Computed values

- La$_5$Ir$_2$Au$_2$ in Cmce, orthorhombic: DFT-r2SCAN Ir-site V$_{zz}$ -13.9 ×10²¹ V/m², (V$_{xx}$ − V$_{yy}$)/V$_{zz}$ at the Ir site 0.56, absolute value of eQV_zz/h at the iridium nucleus 275 MHz, highest-frequency Ir NQR line 145 MHz, Au-site V$_{zz}$ 5.72 ×10²¹ V/m², (V$_{xx}$ − V$_{yy}$)/V$_{zz}$ at the Au site 0.66
- Y$_2$FeGaC in P4/mmm, tetragonal: r2SCAN + spin-orbit coupling magnetocrystalline anisotropy energy per unit volume 0.49 MJ/m³, magnetocrystalline anisotropy energy 0.29 meV per magnetic atom
- hafnium pentatelluride in Cmcm, orthorhombic, electrons as charge carriers: HSE06 + spin-orbit coupling (S²σ/τ)_max at T = 300 K 88 ×10¹⁰ W/(m K² s), (S²σ/τ)_max at T = 600 K 170 ×10¹⁰ W/(m K² s)
- CdC$_6$O$_4$Cl$_2$·3H$_2$O in C2/c, monoclinic: r2SCAN + spin-orbit coupling (remark: The undoped crystal's own electrons and holes change the coefficient by 10 μV/K or more up to 10¹⁸ per cm³ at 900 K, and the second set's often at heavier doping and lower temperature too. Those values hang on the gap, and on giving electrons and holes the same relaxation time. r2SCAN usually makes a gap too narrow. HSE06 gives these bands a gap of 2.11 eV; The holes are so heavy that they may hop rather than move in bands, which the calculation assumes) undoped electrical conductivity over relaxation time at 600 K 1.5e-05 ×10¹⁸ per Ω m s
- C$_{10}$H$_8$Br$_2$HgN$_2$S$_2$ in C2/c, monoclinic: r2SCAN+rVV10 (V$_{xx}$ − V$_{yy}$)/V$_{zz}$ at the N site 0.18, Hg-site V$_{zz}$ -28.5 ×10²¹ V/m², (V$_{xx}$ − V$_{yy}$)/V$_{zz}$ at the Hg site 0.12
- Ni$_2$IrPd in Pmmm, orthorhombic: DFT-r2SCAN Ir-site V$_{zz}$ 7.30 ×10²¹ V/m², (V$_{xx}$ − V$_{yy}$)/V$_{zz}$ at the Ir site 0.00
- tetragonal barium titanate, O interstitial (O$_\text{i}$): r2SCAN with HSE06 band edges (remark: By its imaginary polar vibration the perfect crystal would distort at 0 K, and these numbers are for the undistorted form) E(+1/0) - E$_{VBM}$ 0.83 eV, E$_{CBM}$ - E(+1/0) 2.48 eV, E(0/-2) - E$_{VBM}$ 2.50 eV, E$_{CBM}$ - E(0/-2) 0.81 eV
- strontium titanate in Imma, orthorhombic, Ti antisite on the Sr site (Ti$_\text{Sr}$): DD-RSH-CAM (remark: further charges may be stable; By its imaginary polar vibration the perfect crystal would distort at 0 K, and these numbers are for the undistorted form) E$_{CBM}$ - E(+2/+1) 1.56 eV
- Ba7Pd2Ag2 in Imm2: DFT-r2SCAN Pd-site V$_{zz}$ 5.33 ×10²¹ V/m², (V$_{xx}$ − V$_{yy}$)/V$_{zz}$ at the Pd site 0.33, absolute value of eQV_zz/h at the palladium nucleus 85.0 MHz, highest-frequency Pd NQR line 25.0 MHz
- C15 MgCu$_2$: revTPSS polycrystalline shear modulus G 45.1 GPa, tensile modulus (isotropic) 119 GPa, Poisson's ratio (polycrystalline average) 0.314, elastic stiffness constant C$_{11}$ 153 GPa, elastic stiffness constant C$_{12}$ 82.6 GPa, elastic stiffness constant C$_{13}$ 82.6 GPa [expt.: shear modulus = 36 GPa (Voigt average from measured stiffnesses), C11 = 123 GPa, C12 = 71.7 GPa]
- melilite-type Sr$_2$MgGe$_2$O$_7$, Ge antisite on the Mg site (Ge$_\text{Mg}$): r2SCAN with HSE06 band edges (remark: further charges may be stable) E(+2/0) - E$_{VBM}$ 3.96 eV, E$_{CBM}$ - E(+2/0) 1.53 eV
- quadruple perovskite YCu$_3$Fe$_4$O$_{12}$ in Im-3, cubic, at T = 300 K: r2SCAN+U cutoff frequency for 50% of the phonon heat transport 66 cm-1, cutoff frequency for 90% of the phonon heat transport 239 cm-1
- ML h-BN/Ga (010): r2SCAN+rVV10 E$_{vac}$(with sheet) − E$_{vac}$(without sheet) -0.359 eV
- RbHgInBr$_4$ in C2/m, monoclinic: r2SCAN+rVV10 absolute value of eQV_zz/h at the mercury nucleus 42.0 MHz, highest-frequency Hg NQR line 21.4 MHz
- YZnPO in R-3m: HSE06 + spin-orbit coupling undoped electrical conductivity over relaxation time along the a axis at 900 K 5.5e-05 ×10¹⁸ per Ω m s, undoped electrical conductivity over relaxation time along the c axis at 900 K 1.4e-05 ×10¹⁸ per Ω m s
- TaO$_2$ (110) (P4$_2$/mnm) with a Ru$_2$B$_3$ (10-12) (P6$_3$/mmc) overlayer: r2SCAN+rVV10 (remark: the work of separation missed its lab check) contact potential V$_c$ 0.97 eV
- CaSnS$_2$ in P2$_1$/m, monoclinic, electrons as charge carriers: HSE06 + spin-orbit coupling (S²σ/τ)_max at T = 300 K 3.1 ×10¹⁰ W/(m K² s), (S²σ/τ)_max at T = 600 K 9.7 ×10¹⁰ W/(m K² s)
- La$_6$OsCl$_{11}$ in C2/m, monoclinic: r2SCAN+rVV10 valence-band separation E$_{v1}$ − E$_{v2}$ within the VBM spin channel 0.03 eV
- RhPd$_2$In$_3$ in P4/mmm, tetragonal: DFT-r2SCAN (remark: metallic, and in good metals electrons carry most of the heat) Wiedemann–Franz estimate of κ$_e$ at T = 300 K 50 W/(m K), longitudinal sound velocity v$_L$ 4.25 km s⁻¹, speed of sound (transverse waves) 1.86 km s⁻¹, mean sound speed 2.10 km s⁻¹, Θ$_D$ 242 K, minimum lattice thermal conductivity 0.67 W/(m K)
- elpasolite cesium sodium lanthanum chloride in Fm-3m, cubic, electrons as charge carriers: r2SCAN + spin-orbit coupling (remark: The electrons are so heavy that they may hop rather than move in bands, which the calculation assumes) thermoelectric power at 300 K and a carrier density of 1e+21 cm⁻³ -338 μV/K
- In$_5$As$_3$Se$_3$ in Pmm2, orthorhombic: r2SCAN+rVV10 In RMS displacement per axis at 298 K 0.125 Å, As RMS displacement per axis at 298 K 0.115 Å, Se RMS displacement per axis at 298 K 0.137 Å
- La$_6$RuIr$_2$Br$_3$ in C2/m, monoclinic, 193Ir Mössbauer parameters: r2SCAN+rVV10 Ir quadrupole splitting -3.12 mm/s, Ir-site V$_{zz}$ -20.2 ×10²¹ V/m², (V$_{xx}$ − V$_{yy}$)/V$_{zz}$ at the Ir site 0.15
- CoNi6Rh in P4/mmm: r2SCAN + spin-orbit coupling Rh orbital moment for magnetization along the c axis 0.067 μB, orbital moment of Rh for a-axis magnetisation 0.071 μB
- BiInSe$_3$ in R3m, rhombohedral, Se antisite on the Bi site (Se$_\text{Bi}$): DFT-HSE06 E(+1/-1) - E$_{VBM}$ 0.51 eV, E$_{CBM}$ - E(+1/-1) 0.71 eV, E(-1/-3) - E$_{VBM}$ 0.91 eV, E$_{CBM}$ - E(-1/-3) 0.31 eV
- Sc3FeC3 in Cmcm: r2SCAN + spin-orbit coupling magnetocrystalline anisotropy energy per unit volume 0.023 MJ/m³, magnetocrystalline anisotropy energy 0.013 meV per magnetic atom
- Sr2MgUO6 in P21/c: GW (G0W0@r2SCAN) theoretical minimum direct energy gap 4.30 eV, theoretical band gap with SOC 4.01 eV, theoretical smallest direct gap including spin–orbit coupling (SOC) 4.01 eV
- Mn$_2$VAl in Fm-3m, cubic, neutral Al vacancy defect (Va$_\text{Al}$), aluminum chemical potential at its upper limit: DFT-r2SCAN formation energy before geometry optimization 3.52 eV
- Cs2NaInF6 in Fm-3m, holes: HSE06 + spin-orbit coupling (remark: The holes are so heavy that they may hop rather than move in bands, which the calculation assumes) thermoelectric power at 600 K and a carrier density of 1e+18 cm⁻³ 914 μV/K, thermoelectric power at 600 K and a carrier density of 1e+19 cm⁻³ 715 μV/K, thermoelectric power at 600 K and a carrier density of 1e+20 cm⁻³ 517 μV/K, thermoelectric power at 600 K and a carrier density of 1e+21 cm⁻³ 320 μV/K
- Hf2Mn2Si2C in C2/m: r2SCAN + spin-orbit coupling magnetocrystalline anisotropy energy per unit volume 1.39 MJ/m³, magnetocrystalline anisotropy energy 0.42 meV per magnetic atom
- LiO3 in Imm2: DFT-r2SCAN Li a-axis RMS displacement at 298 K 0.135 Å, rms displacement u$_{rms}$ of Li along [010] at T = 298 K 0.138 Å, square root of the c-axis mean-square displacement (MSD) of Li at 298 K 0.154 Å, O a-axis RMS displacement at 298 K 0.141 Å, rms displacement u$_{rms}$ of O along [010] at T = 298 K 0.101 Å, square root of the c-axis mean-square displacement (MSD) of O at 298 K 0.119 Å
- KEuCr$_2$O$_8$ in C2/m, monoclinic: DFT-r2SCAN magnetic polarization J 0.33 T
- RuPd$_{12}$Pt$_3$ in P4/mmm, tetragonal: r2SCAN + spin-orbit coupling magnetocrystalline anisotropy energy per unit volume -0.75 MJ/m³, magnetocrystalline anisotropy energy -1.1 meV per magnetic atom